Calculated properties

- LaMg4Rh (space group Pmma): DFT (r2SCAN) plasma frequency 3.51 eV, rms Fermi velocity 4.66 ×10⁵ m/s, resistivity times mean free path 19.9 ×10⁻¹⁶ Ω m², lowest plasma frequency 2.66 eV, highest plasma frequency 4.41 eV, resistivity times mean free path along best axis 13.5 ×10⁻¹⁶ Ω m²
- GdPaTe4 (space group Imm2): r2SCAN+rVV10 plasma frequency 2.65 eV, rms Fermi velocity 6.01 ×10⁵ m/s, resistivity times mean free path 54.4 ×10⁻¹⁶ Ω m², lowest plasma frequency 0.26 eV, highest plasma frequency 4.55 eV, resistivity times mean free path along best axis 19.2 ×10⁻¹⁶ Ω m²
- BaMnPdAs2 (space group I-4m2): DFT (r2SCAN) plasma frequency 2.86 eV, rms Fermi velocity 3.94 ×10⁵ m/s, resistivity times mean free path 25.3 ×10⁻¹⁶ Ω m², lowest plasma frequency 1.01 eV, highest plasma frequency 3.43 eV, resistivity times mean free path along best axis 17.8 ×10⁻¹⁶ Ω m²
- Y3Mg3Pt2Ag (space group P-62m): DFT (r2SCAN) plasma frequency 3.74 eV, rms Fermi velocity 3.95 ×10⁵ m/s, resistivity times mean free path 15.5 ×10⁻¹⁶ Ω m², lowest plasma frequency 2.97 eV, highest plasma frequency 4.93 eV, resistivity times mean free path along best axis 8.81 ×10⁻¹⁶ Ω m²